Computed values

crystal & symmetry & functional & result \\
\hline
Sc$_{4}$GeTe$_{2}$S & P2/m & r2SCAN & unscreened free-carrier plasma energy ħω_p 3.24 eV; smallest principal Drude plasma energy ħω_p 2.10 eV; first (lowest) plasmon energy 17.25 eV; solar energy absorption of an opaque layer 59 %; daylight transmittance of a 10 nm film 41 %; hyperbolic spectral bandwidth Δ(ħω) 0.34 eV \\
BaMg$_{3}$Zn & P2$_{1}$/m & r2SCAN & unscreened free-carrier plasma energy ħω_p 3.70 eV; smallest principal Drude plasma energy ħω_p 3.56 eV; first (lowest) plasmon energy 9.74 eV; localized surface plasmon resonance quality factor −ε$_{1}$/ε$_{2}$ at 633 nm 0.74; solar energy absorption of an opaque layer 31 %; daylight transmittance of a 10 nm film 28 % \\